First-principles data

formula  symmetry  case  experiment  functional  remark  result
alpha′-FeCo  -  -  ordered moment 3 μB (B2, for Fe, ordered alloy, approximate value, polarised neutron diffraction)  PBEsol  -  density of states within about 0.2 eV of the Fermi level 0.725 states/eV per atom; mean Fermi velocity 3.848 10⁵ m/s; spin polarisation near the Fermi level -57.16 %; largest spin moment on one atom 2.732 μB
Pd<sub>2</sub>Ge  P6<sub>3</sub>/mmc  in the Co<sub>2</sub>Ge lattice  -  PBE  -  density of states within about 0.2 eV of the Fermi level 0.339 states/eV per atom
NbMoS<sub>2</sub>Se<sub>2</sub>  R3m  -  -  GFN1-xTB (tight binding)  -  density of states within about 0.2 eV of the Fermi level 0.782 states/eV per atom; shear modulus (Hill average) 19.23 GPa; Young's modulus (Hill average) 51.40 GPa; elastic constant C11 119.8 GPa; elastic constant C12 34.79 GPa; elastic constant C13 17.13 GPa
Ga<sub>2</sub>PSb  P3m1  in the In<sub>2</sub>PSb lattice  -  PBEsol  -  density of states within about 0.2 eV of the Fermi level 0.094 states/eV per atom
zinc-blende NbN  F-43m  -  -  PBE+rVV10L  -  density of states within about 0.2 eV of the Fermi level 0.702 states/eV per atom; mean Fermi velocity 3.757 10⁵ m/s; energy relative to the WC type structure 462.9 meV/atom
In<sub>2</sub>CO  P3m1  -  -  LAK  -  density of states within about 0.2 eV of the Fermi level 0.170 states/eV per atom; mean Fermi velocity 4.256 10⁵ m/s
TiTa<sub>2</sub>Si<sub>6</sub>  C222  -  -  r2SCAN  -  density of states within about 0.2 eV of the Fermi level 0.220 states/eV per atom
Ti<sub>2</sub>CoAl<sub>3</sub>  P4mm  -  -  PBE  -  density of states within about 0.2 eV of the Fermi level 0.804 states/eV per atom
TaN  P63/mmc  -4.5% biaxial strain in the (0001) plane, other dimensions held  -  AM05  -  density of states within about 0.2 eV of the Fermi level 0.184 states/eV per atom; mean Fermi velocity 6.091 10⁵ m/s; energy relative to the unstrained cell 127.2 meV/atom; mean in-plane stress, positive in tension -47.67 GPa
TiSi  Cmmm  +2% strain along [100], no Poisson relaxation  -  PBE  -  density of states within about 0.2 eV of the Fermi level 0.573 states/eV per atom; energy relative to the unstrained cell 3.453 meV/atom; uniaxial stress, positive in tension 3.825 GPa
Ti<sub>4</sub>CAs  I-4m2  -  -  PBEsol  -  density of states within about 0.2 eV of the Fermi level 0.917 states/eV per atom
Pb<sub>5</sub>C<sub>4</sub>Ge  R3m  -  -  LDA  -  density of states within about 0.2 eV of the Fermi level 0.201 states/eV per atom
BaSrNb<sub>2</sub>O<sub>6</sub>  P4/mmm  -  -  PBEsol  -  density of states within about 0.2 eV of the Fermi level 0.260 states/eV per atom
Pt<sub>2</sub>GeSi  P2<sub>1</sub>/m  (001)-plane biaxial strain: -0.5%  -  AM05  -  density of states within about 0.2 eV of the Fermi level 0.245 states/eV per atom; energy relative to the unstrained cell 0.563 meV/atom; mean in-plane stress, positive in tension -1.302 GPa
VHfCN  R3m  +2% uniaxial strain along [1-100]  -  PBEsol  -  density of states within about 0.2 eV of the Fermi level 0.457 states/eV per atom; mean Fermi velocity 3.972 10⁵ m/s; energy relative to the unstrained cell 5.499 meV/atom; uniaxial stress, positive in tension 8.717 GPa
NaCuAs  P6<sub>3</sub>/mmc  in the NaAgAs lattice  -  WC  doubtful  density of states within about 0.2 eV of the Fermi level 0.466 states/eV per atom